Simulation summary

Ta2Pd3Se8 (space group Pbam)
functional: r2SCAN shifted to the HSE06 gap
real part of the refractive index for E ∥ a at 589 nm: 4.05
refractive index n along [010] at λ = 589 nm: 3.48
index of refraction for c-polarized light (589 nm): 4.33